Simulation summary

Compound & Symmetry & Case & Functional & Result \\
\hline
CdSnZn$_2$Te$_4$ & I$\bar{4}$ & +0.75% uniaxial deformation along [001] & DFT-PBEsol & energy relative to the unstrained structure 0.098 meV atom⁻¹; applied uniaxial stress (σ > 0 for tension) 0.127 GPa \\
Cu$_2$HgGeTe$_2$SSe & Cm & -1.2% uniaxial deformation along [001] & DFT-HSE06 & energy relative to the unstrained structure 0.783 meV atom⁻¹; applied uniaxial stress (σ > 0 for tension) -0.803 GPa \\
TaMoVCrC$_2$ & P4mm & +1% uniaxial deformation along [110] & PET-OMat-S (machine-learned potential) & energy relative to the unstrained structure 1.780 meV atom⁻¹; applied uniaxial stress (σ > 0 for tension) 4.815 GPa \\
Nb$_2$O$_2$IBr$_3$ & P1 & +2% uniaxial deformation along [010] & CHGNet 0.3.0+D3(BJ) (machine-learned potential) & energy relative to the unstrained structure 1.357 meV atom⁻¹; applied uniaxial stress (σ > 0 for tension) 0.844 GPa \\
LiSr$_2$AgO$_4$ & P4/mmm & -3% uniaxial deformation along [001] & MACE-MPA-0+D3(BJ) (machine-learned potential) & energy relative to the unstrained structure 6.106 meV atom⁻¹; applied uniaxial stress (σ > 0 for tension) -4.649 GPa \\
CN & Pnnm & uniaxially strained by +1% along [010], zero transverse strain & optB88-vdW & energy relative to the unstrained structure 0.876 meV atom⁻¹; applied uniaxial stress (σ > 0 for tension) 4.982 GPa \\
Bi2Sb2SSeTe4 & Cm & -2% uniaxial strain along [001] & optPBE-vdW & energy relative to the unstrained structure 2.032 meV atom⁻¹; applied uniaxial stress (σ > 0 for tension) -0.982 GPa \\
rock-salt strontium oxide & - & shear strain of +3.6% between the [001] and [110] directions & PET-OMAD-S (machine-learned potential) & energy relative to the unstrained structure 3.547 meV atom⁻¹; shear stress τ 1.876 GPa \\
Cs$_2$LiAuF$_6$ & I4/mmm & shear strain of +6.75% between the [110] and [001] directions & DFT (LDA) & energy relative to the unstrained structure 4.833 meV atom⁻¹; shear stress τ 1.442 GPa \\
Ba3V2O8 & R-3m & +0.75% uniaxial strain along [1-100] & r2SCAN+D3(BJ)-ATM+SOC & energy relative to the unstrained structure 0.227 meV atom⁻¹; applied uniaxial stress (σ > 0 for tension) 0.617 GPa \\
Sr4SiGeO8 & F222 & +1.5% shear strain between [100] and [001] & DFT-PBEsol & energy relative to the unstrained structure 0.298 meV atom⁻¹; shear stress τ 0.415 GPa \\
ordered Ge$_{0.75}$Si$_{0.25}$ & P3m1 & +2% isotropic strain within the (0001) plane & DFT-r2SCAN & energy relative to the unstrained structure 10.06 meV atom⁻¹; average in-plane stress (tensile positive) 3.683 GPa \\
Ga4AlP4As & Imm2 & +0.8% biaxial strain in the (010) plane & BEEF-vdW & energy relative to the unstrained structure 1.159 meV atom⁻¹; average in-plane stress (tensile positive) 1.284 GPa \\
KCuCl$_2$ & R$\bar{3}$m & +2% biaxial strain parallel to (0001), zero out-of-plane strain & DFT-r2SCAN & energy relative to the unstrained structure 1.687 meV atom⁻¹; average in-plane stress (tensile positive) 0.366 GPa \\
Ga$_2$AlPAs$_2$ & P3m1 & -0.75% isotropic strain within the (0001) plane & DFT-PBEsol & energy relative to the unstrained structure 1.416 meV atom⁻¹; average in-plane stress (tensile positive) -1.324 GPa \\
NaBrF$_2$ & P6$_3$/mmc & uniaxially strained by -1.5% along [0001], zero transverse strain & BEEF-vdW & energy relative to the unstrained structure 1.343 meV atom⁻¹; applied uniaxial stress (σ > 0 for tension) -1.151 GPa \\
Ag$_2$InGaSe$_2$Te$_2$ & C2 & +3% biaxial strain parallel to (001), zero out-of-plane strain & PET-OMAD-S+D3(BJ) (machine-learned potential) & energy relative to the unstrained structure 16.92 meV atom⁻¹; average in-plane stress (tensile positive) 3.050 GPa \\
Y5InN6 & P2/m & +2.4% biaxial strain in the (010) plane & DFT-PBEsol & energy relative to the unstrained structure 17.39 meV atom⁻¹; average in-plane stress (tensile positive) 7.995 GPa \\
Cs$_2$GeF$_2$Cl$_4$ & I4/mmm & +3% isotropic strain within the (001) plane & SevenNet-l3i5 (machine-learned potential) & energy relative to the unstrained structure 1.321 meV atom⁻¹; average in-plane stress (tensile positive) 0.223 GPa \\
MgBe2SeS2 & Cc & -1.2% uniaxial strain along [001] & r2SCAN+D4 & energy relative to the unstrained structure 0.854 meV atom⁻¹; applied uniaxial stress (σ > 0 for tension) -1.251 GPa \\
4H-zinc sulfide & - & -2% uniaxial deformation along [11$\bar{2}$0] & DFT-r2SCAN & energy relative to the unstrained structure 2.447 meV atom⁻¹; applied uniaxial stress (σ > 0 for tension) -2.011 GPa \\
scheelite-type scandium vanadate & I4$_1$/a & -0.75% isotropic strain within the (001) plane & DFT-PBEsol & energy relative to the unstrained structure 1.259 meV atom⁻¹; average in-plane stress (tensile positive) -2.650 GPa \\
ordered CaS$_{0.5}$Se$_{0.5}$ & R$\bar{3}$m & +0.75% isotropic strain within the (0001) plane & DFT-r2SCAN & energy relative to the unstrained structure 0.866 meV atom⁻¹; average in-plane stress (tensile positive) 0.811 GPa \\
AgSnSb & F$\bar{4}$3m & +1.5% uniaxial deformation along [001] & PET-OMat-S+D3(BJ) (machine-learned potential) & energy relative to the unstrained structure 0.836 meV atom⁻¹; applied uniaxial stress (σ > 0 for tension) 0.659 GPa \\